Calculated properties

reaction MoH2Cp2* → MoH2(cyclo[CCHCHCHCH])(Cp)* + H* on Mo(110) precovered with 10.3 CO per nm², 1.75 nm² cell
functional: harmonic transition-state theory on RPBE//rev-vdW-DF2
remark: the barrier may be far too high, as the path may not begin at the reactant's lowest pose; any barrier to entering the layer is left out; may be too fast, as any rise to the separated fragments isn't counted
log10 of the reaction probability per collision from the gas (300 °C, if the layer doesn't block it): -32.0

elementary step (CH3)3CNH2* → CH3C(CH2)(CH3)NH2* + H* over Ru(0001) in the presence of 1.3 adsorbed PhEt molecules per nm², 1.59 nm² cell, PhEt: ethylbenzene
functional: harmonic transition-state theory on RPBE//rev-vdW-DF2
remark: any barrier to entering the layer is left out; may be too fast, as any rise to the separated fragments isn't counted
log10 of the reaction probability per collision from the gas (300 °C, if the layer doesn't block it): -13.8

HCHO* → HCO* + H* on Ir(111) with 1.9 hfac ligands per nm² preadsorbed, 1.61 nm² cell, hfac: hexafluoroacetylacetonate
functional: harmonic transition-state theory on optB88-vdW//rev-vdW-DF2
remark: the same calculation in rev-vdW-DF2 missed its lab check on clean surfaces' barriers; any barrier to entering the layer is left out; the saddle is mainly another motion than the bond's breaking
log10 of the reaction probability per collision from the gas (300 °C, if the layer doesn't block it): 0.0

reaction Rh(C2H4)2(Cp)* → Rh(C2H4)(Cp)* + C2H4* on Rh(211) precovered with 1.7 (Cp) per nm², 1.78 nm² cell
functional: harmonic transition-state theory on optB88-vdW//rev-vdW-DF2
remark: the same calculation in rev-vdW-DF2 missed its lab check on clean surfaces' barriers; the layer rearranges into a higher form than its reference, and a lower one may exist; the search may have missed a lower arrangement of the layer; may be too fast, as any rise to the separated fragments isn't counted
log10 of the reaction probability per collision from the gas (300 °C, if the layer doesn't block it): 0.0

dissociation of adsorbed Al(C2H5)3 into adsorbed Al(C2H5)2 and C2H5 on the Al/Rh-terminated RhAl(110) surface bearing 9.9 F atoms per nm², 1.01 nm² cell
functional: harmonic transition-state theory on r²SCAN+rVV10//rev-vdW-DF2
remark: the same calculation in rev-vdW-DF2 missed its lab check on clean surfaces' barriers; the layer has a lower arrangement that the search missed; the surface itself rearranges; counts from the reactant's rearranged layer; the top may be too high, as its layer is in a higher form than the reactant's; the search may have missed a lower arrangement of the layer; may include a further rebuilding of the surface; any barrier to entering the layer is left out; may be too fast, as any rise to the separated fragments isn't counted
log10 of the reaction probability per collision from the gas (300 °C, if the layer doesn't block it): 0.0

reaction Ni(CH2CHCH2)(Cp)* → Ni(CH2CCH2)(Cp)* + H* on Si-terminated NiSi2(111) precovered with 5.2 CH2CHCH2 per nm², 1.15 nm² cell
functional: harmonic transition-state theory on r²SCAN+rVV10//rev-vdW-DF2
remark: the same calculation in rev-vdW-DF2 missed its lab check on clean surfaces' barriers; the layer has a lower arrangement that the search missed; the surface itself rearranges; counts from the reactant's rearranged layer; the top may be too high, as its layer is in a higher form than the reactant's; the search may have missed a lower arrangement of the layer; may be too fast, as any rise to the separated fragments isn't counted
log10 of the reaction probability per collision from the gas (300 °C, if the layer doesn't block it): -20.7